DFT results

| formula | space group | system | functional | remark | isotropic component of the aluminum-27 hyperfine interaction [MHz] | ²⁷Al dipolar hyperfine coupling b (A∥ = a_iso + 2b) [MHz] |
|---|---|---|---|---|---|---|
| aluminium nitride | - | Hf-for-Al substitution adjacent to the N vacancy (HfAl–VN), charge 0, spin 1, about Cs symmetry, nucleus: Al with 3 N at 1.89 to 1.92 Å, 2.84 Å from the atom with the most spin | hybrid DFT (HSE06) | the isotropic part lacks core polarization | 82.2 | 8.10 |
| α-Al2O3 | R-3c | C on Al's site next to F on O's site, charge +1, spin 1/2, about C1 symmetry, nucleus: Al with 6 O at 1.76 to 2.17 Å, 3.14 Å from the atom with the most spin | r2SCAN on HSE06 geometries | the isotropic part lacks core polarization | 14.2 | 1.38 |